DFT results

* amorphous ternary oxide containing gallium and zinc in a mole ratio of 2 to 1, O atom (neighbours Ga at 1.83 Å (which has 4 O), Ga at 1.85 Å (4 O), Zn at 1.97 Å (4 O); 3.06 Å from the defect) at an O vacancy (charge +2; the missing O was bonded to 3 Ga; nearest metals Ga at 2.7 Å, Ga at 2.7 Å, Ga at 3.3 Å, Zn at 3.3 Å and Ga at 3.3 Å): LAK ΔSCF on r2SCAN geometries (remark: not checked against measurements; a learned potential made the glass; without the cell's charged background, about 0.2 eV higher per unit of positive charge) O 1s core-level binding energy shift relative to the O average in the defect-free film 0.46 eV
* tetragonal SrTiO3 [I4/mcm], Hg on Ti's site, charge -2, atom: O with 1 Ti at 1.80 Å, 1 Hg at 2.23 Å and 3 Sr at 2.49 to 2.91 Å, 2.2 Å from the defect: HSE06 ΔSCF on r2SCAN geometries (remark: such values missed their lab check) O 1s binding energy shift with respect to the corresponding site in the pristine bulk -0.21 eV, O 1s core-level binding energy shift relative to the average over O sites in the perfect crystal -0.20 eV
* clean hexagonal La2O3(0001), surface O atom (bonded to 3 La, and to Hf of the adsorbate; 0.4 Å above the adsorbate-free surface's top heavy atom) beside intact adsorbed HfCl4, adsorbed at an areal density of 0.83/nm²: PBEsol ΔSCF on r2SCAN+rVV10 geometries (remark: its lab check passed, but had no case like this; the substrate's O line converged slowly; a little less sure, as it converged slowly) ΔEB(O 1s) relative to the substrate line 1.79 eV
* amorphous ternary oxide containing indium and zinc in a mole ratio of 1 to 1, O atom (of those within 4 Å) whose 1s level changes most at an O vacancy (charge +2): HSE06 ΔSCF on r2SCAN geometries (remark: not checked against measurements; a learned potential made the glass; without the cell's charged background, about 0.2 eV higher per unit of positive charge; some sites aren't minima in HSE06; some sites include a lasting rearrangement of the glass) average O 1s binding energy shift of 32 sites with respect to the O average in the defect-free film 0.39 eV, O 1s core-level binding energy shift relative to the O average in the defect-free film (minimum over 32 sites) -0.70 eV, shift in O 1s core-electron binding energy (ΔCEBE) from the O average of the film without defects, maximum of 32 sites 1.30 eV, chemical shift of the O 1s binding energy with respect to its average in the defect-free film, averaged over the 9 O atoms bound to 2 In and 2 Zn 0.33 eV, mean O 1s core-level binding-energy shift over the 4 sites bonded to 3 In (relative to the O mean in the defect-free film) 0.23 eV, chemical shift of the O 1s binding energy with respect to its average in the defect-free film, averaged over the 8 O atoms bound to 3 In and 1 Zn 0.53 eV
* amorphous Ga-Zn oxide (Ga:Zn = 1:1), O atom (neighbours Ga at 1.87 Å (which has 4 O), Ga at 1.87 Å (4 O), Zn at 2.04 Å (4 O), Zn at 2.41 Å (4 O); 3.22 Å from the defect) at an O vacancy holding one H (charge -1; as H on metal; the missing O was bonded to 1 Ga and 2 Zn; nearest metals Zn at 1.5 Å, Zn at 2.1 Å, Ga at 2.7 Å, Ga at 2.9 Å and Ga at 3.4 Å): LAK ΔSCF on r2SCAN geometries (remark: not checked against measurements; a learned potential made the glass; metals trap two of the electrons; without the cell's charged background, about 0.2 eV higher per unit of positive charge) O 1s core-level binding energy shift relative to the O average in the defect-free film 0.26 eV
* amorphous In-Ga oxide (In:Ga = 3:1), O atom (neighbours In at 2.11 Å (which has 6 O), In at 2.11 Å (6 O), In at 2.18 Å (6 O), In at 2.50 Å (5 O); 2.36 Å from the defect) at interstitial H (charge -1; as H on metal; nearest metals In at 1.8 Å, In at 2.3 Å, Ga at 2.4 Å, Ga at 2.6 Å and Ga at 2.9 Å): HSE06 ΔSCF on r2SCAN geometries (remark: not checked against measurements; a learned potential made the glass; it may ionize in a larger cell; usually not the lowest form at this charge; without the cell's charged background, about 0.2 eV higher per unit of positive charge) O 1s core-level binding energy shift relative to the O average in the defect-free film -1.04 eV
* amorphous SiO2 with an amorphous Hf0.5Zr0.5O2 overlayer, O atom (bonded to 2 Zr at 2.05 to 2.15 Å and 1 Hf at 2.21 Å; 1.5 Å from the defect's centre; 3.2 Å into the amorphous Hf0.5Zr0.5O2 from the interface) at an O vacancy (charge +2; 2.7 Å into the amorphous Hf0.5Zr0.5O2 from the interface) in a stack: r2SCAN ΔSCF on HSE06 geometries (remark: atoms' shifts narrowly missed their lab check; one small model of the interface; includes a wider rearrangement of the stack; atoms move off their sites) core-level shift (CLS) of O 1s from its mean binding energy inside the pristine (defect-free) amorphous Hf0.5Zr0.5O2 0.46 eV
* nitrided SiO2 on Si0.75Ge0.25(110) with the in-plane lattice constant of Si, O atom (bonded to 2 Si at 1.62 Å with an angle of 128°; 3.1 Å from the defect's centre; 2.1 Å into the amorphous SiO2 from the interface) at an N dangling bond (backed by two Si) with O in place of the N (charge 0; 0.1 Å into the amorphous SiO2 from the interface) in a stack: HSE06 ΔSCF (remark: atoms' shifts narrowly missed their lab check; one small model of the interface) core-level shift (CLS) of O 1s from its mean binding energy inside the pristine (defect-free) amorphous SiO2 -0.31 eV
* amorphous In-Ga-Zn oxide (In:Ga:Zn = 1:2:1), O atom (of those within 4 Å) whose 1s level changes most at an O vacancy holding one H (charge +1): HSE06 ΔSCF on r2SCAN geometries (remark: not checked against measurements; a learned potential made the glass; without the cell's charged background, about 0.2 eV higher per unit of positive charge; some sites include a lasting rearrangement of the glass) average O 1s binding energy shift of 24 sites with respect to the O average in the defect-free film 0.26 eV, O 1s core-level binding energy shift relative to the O average in the defect-free film (minimum over 24 sites) -0.92 eV, shift in O 1s core-electron binding energy (ΔCEBE) from the O average of the film without defects, maximum of 24 sites 1.16 eV, chemical shift of the O 1s binding energy with respect to its average in the defect-free film, averaged over the 5 O atoms bound to 2 Ga and 1 Zn 0.28 eV, chemical shift of the O 1s binding energy with respect to its average in the defect-free film, averaged over the 3 O atoms bound to 2 In and 1 Ga 0.11 eV, site-averaged O 1s CLS in 1 In + 1 Ga + 1 Zn coordination (3 sites, site BE minus mean O BE in the defect-free film) 0.27 eV
* gaseous methyltrioxorhenium (ReO3Me), O atom (bonded to Re; one of 3 alike), isolated molecule: all-electron r2SCAN ΔSCF on r2SCAN+rVV10 geometries (remark: its lab check passed, but lacked some of these elements) O 1s CLS relative to O coordinated to 2 H in an isolated H2O molecule -1.66 eV
* amorphous HfO2 on single-layer WS2, O atom (bonded to 3 Hf at 2.02 to 2.07 Å; 5.0 Å from the defect's centre; 4.8 Å into the amorphous HfO2 from the other interface) at an O vacancy (charge 0; 4.2 Å into the amorphous HfO2 from the interface) in a stack: PBEsol ΔSCF on HSE06+D3(BJ) geometries (remark: atoms' shifts narrowly missed their lab check; one small model of the interface) core-level shift (CLS) of O 1s from its mean binding energy inside the pristine (defect-free) amorphous HfO2 0.26 eV, initial-state term of the O 1s XPS chemical shift, measured from the mean peak position within the amorphous HfO2 layer of the model without the defect 0.20 eV, O 1s binding energy shift arising from final-state effects, relative to the average line inside the amorphous HfO2 in the absence of the defect 0.06 eV
* amorphous Ga-Zn oxide (Ga:Zn = 1:2), O atom (neighbours Ga at 1.78 Å (which has 4 O), Zn at 1.91 Å (4 O), Zn at 1.94 Å (5 O); 3.29 Å from the defect) at an O vacancy holding one H (charge -1; as H on metal; the missing O was bonded to 2 Ga and 1 Zn; nearest metals Zn at 1.8 Å, Ga at 1.9 Å, Ga at 2.1 Å, Zn at 2.7 Å and Ga at 3.4 Å): r2SCAN ΔSCF (remark: not checked against measurements; a learned potential made the glass; metals trap two of the electrons, and in HSE06 such forms are almost never as stable as charge +1; without the cell's charged background, about 0.2 eV higher per unit of positive charge) O 1s core-level binding energy shift relative to the O average in the defect-free film -0.45 eV